ScNb4Fe5 (space group #123), under uniaxial strain of +2.4% in the [100] direction, other dimensions fixed by DFT (PBEsol) → magnetic moment 0.3 μB per atom
Co5Ni (space group #65), ε_[100] = -0.8%, uniaxial by PBEsol+DMFT → theoretical band gap 0.0 eV
C4H6O2Se2 (space group #2), in the unit cell of C4H6O2S2 by rVV10 → theoretical smallest direct gap 1.498 eV
La3Ru2Sn3 (space group #12) by DFT (PBEsol) → formation energy -0.6 eV per atom
TiV3Co8 (space group P-4m2) by r2SCAN meta-GGA → density 7.772 g/cm³, mean distance to the nearest neighbour 2.450 Å, lattice constant a 4.660 Å, lattice constant c 6.614 Å, mean distance from the Co site to its 6 nearest neighbours 2.333 Å
RuAg2Cu3 (space group #156), under biaxial strain of +2.4% in the (0001) plane by vdW-DF-C09 → density of states within about 0.2 eV of the Fermi level 0.654 states/eV per atom, spin polarisation near the Fermi level 2.06 %
CaZnO2 (space group #59), under biaxial strain of -2.4% in the (001) plane by PET-OMAD-S (machine-learned potential) → volume 11 Å³ per atom
Nb4W2PtCu (space group R-3m) by SevenNet-0 (machine-learned potential) → volume 17 Å³ per atom
Ga4SiC4 (space group P63mc) by HSE06 hybrid DFT → theoretical smallest direct gap 2.809 eV
Ga5AlAs4Sb2 (space group P3m1), +1.2% biaxial strain in the (0001) plane by N12 → volume 25 Å³ per atom
ZrIrCuAl (space group P4/nmm) by WC (remark: doubtful: it includes the strain energy of another functional's geometry) → energy relative to the F-43m order 68.04 meV/atom
Ti2Ir2SiGe (space group #11), under 8 GPa by r2SCAN meta-GGA → volume 14 Å³ per atom
Sr2SnTe3 (space group #164), in the unit cell of Ca2SnTe3 by evGW0@PBEsol → theoretical smallest direct gap 1.936 eV
Cu2CdGeS2Te2 (space group Ama2) by PET-OMat-S (machine-learned potential) → formation energy -0.2 eV per atom
Pd5GaP (space group #123) by r2SCAN meta-GGA → formation energy -0.6 eV per atom
Nb2MnTe4 (space group C2/m), spins up-up-down by r2SCAN meta-GGA → magnetic moment 0.2 μB per atom